DB_As (back bonds to two Ga and one In) near the interface of Al2O3 with (110)-oriented In0.5Ga0.5As (0.6 Å below interface 1 on the In0.5Ga0.5As side, top Al2O3/In0.5Ga0.5As(110) interface) was studied in DFT-HSE06 (remark: one site in one model; the defect moves or rebonds away from this site; a charge may be bound only by the small cell; this method missed its lab check), where its one third of the trace of the 75As hyperfine tensor A, atom with the most spin, charge state 0 equals 20.4 MHz.